Crystal  Symmetry  Theory  Remark  ΔE_mix vs. P-43m Cu3TaTe4 and P-43m Cu3TaSe4 [meV per atom]
rhombohedral Cu3Se3TaTe  R3m, rhombohedral  r²SCAN  doubtful: it includes the strain energy of another functional's geometry  -0.435
orthorhombic Cu3Se2TaTe2  Cmm2, orthorhombic  WC  doubtful: it includes the strain energy of another functional's geometry  1.314